Calculations on the (100) face of ZnSb2 (space group P2_1/c, monoclinic) (9.8 Å thick layer) with HSE06 yield an average nearest-neighbor distance of 2.641 Å, a slab thickness between the outermost nuclei of 8.212 Å and a shortest interatomic distance d_min of 2.625 Å.